{"formula": "CaHf2S4", "sg": "P2/m", "xc": "r2SCAN meta-GGA", "⟨ε2^inter⟩ (λ = 800–2500 nm)": 1.9, "volume-normalized absorption cross-section of a small spherical particle in water, averaged over λ = 700–1350 nm [μm² per μm³]": 24.4, "volume-normalized absorption cross-section of a small spherical particle in water, averaged over λ = 400–700 nm [μm² per μm³]": 8.3}
{"formula": "SrHf3S6", "sg": "C2/m", "xc": "r2SCAN meta-GGA", "⟨ε2^inter⟩ (λ = 800–2500 nm)": 0.1, "volume-normalized absorption cross-section of a small spherical particle in water, averaged over λ = 700–1350 nm [μm² per μm³]": 21.7, "volume-normalized absorption cross-section of a small spherical particle in water, averaged over λ = 400–700 nm [μm² per μm³]": 3.0}
{"formula": "half-Heusler ZrRuSb", "xc": "r2SCAN+rVV10", "⟨ε2^inter⟩ (λ = 800–2500 nm)": 2.7, "volume-normalized absorption cross-section of a small spherical particle in water, averaged over λ = 700–1350 nm [μm² per μm³]": 8.3, "volume-normalized absorption cross-section of a small spherical particle in water, averaged over λ = 400–700 nm [μm² per μm³]": 5.6}
{"formula": "MgRh4Ir4", "sg": "P-3m1", "xc": "r2SCAN meta-GGA", "⟨ε2^inter⟩ (λ = 800–2500 nm)": 89.9, "volume-normalized absorption cross-section of a small spherical particle in water, averaged over λ = 700–1350 nm [μm² per μm³]": 1.7, "volume-normalized absorption cross-section of a small spherical particle in water, averaged over λ = 400–700 nm [μm² per μm³]": 8.4}
{"formula": "ZrSiSe", "sg": "P4/nmm", "xc": "r2SCAN meta-GGA", "⟨ε2^inter⟩ (λ = 800–2500 nm)": 22.3, "volume-normalized absorption cross-section of a small spherical particle in water, averaged over λ = 700–1350 nm [μm² per μm³]": 7.3, "volume-normalized absorption cross-section of a small spherical particle in water, averaged over λ = 400–700 nm [μm² per μm³]": 10.9}
{"formula": "Th6C", "sg": "C2/m", "xc": "r2SCAN meta-GGA", "⟨ε2^inter⟩ (λ = 800–2500 nm)": 73.1, "volume-normalized absorption cross-section of a small spherical particle in water, averaged over λ = 700–1350 nm [μm² per μm³]": 2.7, "volume-normalized absorption cross-section of a small spherical particle in water, averaged over λ = 400–700 nm [μm² per μm³]": 9.5}
{"formula": "ThRu2", "sg": "Fd-3m", "xc": "r2SCAN meta-GGA", "⟨ε2^inter⟩ (λ = 800–2500 nm)": 85.9, "volume-normalized absorption cross-section of a small spherical particle in water, averaged over λ = 700–1350 nm [μm² per μm³]": 2.9, "volume-normalized absorption cross-section of a small spherical particle in water, averaged over λ = 400–700 nm [μm² per μm³]": 10.5}
{"formula": "Mg2Zn", "sg": "I4/mmm", "xc": "r2SCAN meta-GGA", "⟨ε2^inter⟩ (λ = 800–2500 nm)": 45.8, "volume-normalized absorption cross-section of a small spherical particle in water, averaged over λ = 700–1350 nm [μm² per μm³]": 1.6, "volume-normalized absorption cross-section of a small spherical particle in water, averaged over λ = 400–700 nm [μm² per μm³]": 5.4}
{"formula": "Y4CI5", "sg": "C2/m", "xc": "r2SCAN+rVV10", "⟨ε2^inter⟩ (λ = 800–2500 nm)": 3.9, "volume-normalized absorption cross-section of a small spherical particle in water, averaged over λ = 700–1350 nm [μm² per μm³]": 7.2, "volume-normalized absorption cross-section of a small spherical particle in water, averaged over λ = 400–700 nm [μm² per μm³]": 11.4}
{"formula": "hexagonal Laves phase Mg2Ir3Si", "xc": "r2SCAN meta-GGA", "⟨ε2^inter⟩ (λ = 800–2500 nm)": 42.9, "volume-normalized absorption cross-section of a small spherical particle in water, averaged over λ = 700–1350 nm [μm² per μm³]": 4.5, "volume-normalized absorption cross-section of a small spherical particle in water, averaged over λ = 400–700 nm [μm² per μm³]": 18.4}
{"formula": "HfTa15O35", "sg": "Pm", "xc": "r2SCAN meta-GGA", "⟨ε2^inter⟩ (λ = 800–2500 nm)": 2.1, "volume-normalized absorption cross-section of a small spherical particle in water, averaged over λ = 700–1350 nm [μm² per μm³]": 4.5, "volume-normalized absorption cross-section of a small spherical particle in water, averaged over λ = 400–700 nm [μm² per μm³]": 5.4}
{"formula": "ScNi2Si3", "sg": "I4/mmm", "xc": "r2SCAN meta-GGA", "⟨ε2^inter⟩ (λ = 800–2500 nm)": 28.5, "volume-normalized absorption cross-section of a small spherical particle in water, averaged over λ = 700–1350 nm [μm² per μm³]": 6.7, "volume-normalized absorption cross-section of a small spherical particle in water, averaged over λ = 400–700 nm [μm² per μm³]": 13.2}
{"formula": "Au2InAl2", "sg": "I4/mmm", "xc": "r2SCAN meta-GGA", "⟨ε2^inter⟩ (λ = 800–2500 nm)": 35.3, "volume-normalized absorption cross-section of a small spherical particle in water, averaged over λ = 700–1350 nm [μm² per μm³]": 2.5, "volume-normalized absorption cross-section of a small spherical particle in water, averaged over λ = 400–700 nm [μm² per μm³]": 11.2}